ScInN2 in R-3m, (11-20) surface, 8.1 Å film / PBEsol / VBM depth below vacuum 4.0 eV